{"formula": "monoclinic ordered Cs0.4K0.6H", "sg": "C2/m, No. 12", "xc": "r2SCAN+rVV10 shifted to the HSE06 gap", "n(0)": 1.64, "ε_∞": 2.70, "RI at 589 nm": 1.69, "zero-frequency electronic birefringence Δn(0)": 0.012, "double refraction for 589 nm light": 0.014, "Abbe number (ν_d)": 17}
{"formula": "monoclinic CaNiSiO4·H2O", "sg": "Cc, No. 9", "xc": "r2SCAN+U shifted to the HSE06 gap", "n(0)": 1.69, "ε_∞": 2.85, "RI at 589 nm": 1.71, "zero-frequency electronic birefringence Δn(0)": 0.009, "double refraction for 589 nm light": 0.012, "Abbe number (ν_d)": 46}
{"formula": "C10H18OS4", "sg": "P21", "xc": "r2SCAN+rVV10 shifted to the HSE06 gap", "n(0)": 1.73, "ε_∞": 3.01, "RI at 589 nm": 1.76, "zero-frequency electronic birefringence Δn(0)": 0.085, "double refraction for 589 nm light": 0.090, "Abbe number (ν_d)": 42}
{"formula": "PbAc2I2", "sg": "R-3m", "xc": "r2SCAN+rVV10 shifted to the HSE06 gap", "n(0)": 3.23, "ε_∞": 10.5, "RI at 589 nm": 3.28, "zero-frequency electronic birefringence Δn(0)": 0.662, "double refraction for 589 nm light": 0.889, "direct absorption edge (α = 1 μm⁻¹) [eV]": 0.87}
{"formula": "monoclinic Na2MgZr2Se6", "sg": "C2/m, No. 12", "xc": "r2SCAN+rVV10 shifted to the HSE06 gap", "n(0)": 2.68, "ε_∞": 7.18, "RI at 589 nm": 3.17, "zero-frequency electronic birefringence Δn(0)": 0.319, "double refraction for 589 nm light": 0.646, "direct absorption edge (α = 1 μm⁻¹) [eV]": 2.39}
{"formula": "triclinic CsSrTiBr6", "sg": "P1, No. 1", "xc": "r2SCAN+U+rVV10 shifted to the HSE06 gap", "n(0)": 1.87, "ε_∞": 3.50, "RI at 589 nm": 1.93, "zero-frequency electronic birefringence Δn(0)": 0.049, "double refraction for 589 nm light": 0.060, "direct absorption edge (α = 1 μm⁻¹) [eV]": 2.82}
{"formula": "PbAt2", "sg": "R-3m", "xc": "r2SCAN+rVV10 shifted to the HSE06 gap", "n(0)": 2.72, "ε_∞": 7.39, "RI at 589 nm": 3.08, "zero-frequency electronic birefringence Δn(0)": 0.013, "double refraction for 589 nm light": 0.053, "direct absorption edge (α = 1 μm⁻¹) [eV]": 2.48}
{"formula": "elpasolite Cs2KGaF6", "xc": "r2SCAN shifted to the HSE06 gap", "n(0)": 1.49, "ε_∞": 2.22, "RI at 589 nm": 1.50, "Abbe number (ν_d)": 95, "direct absorption edge (α = 1 μm⁻¹) [eV]": 8.94, "calculated E_onset − E_g [eV]": 0.25}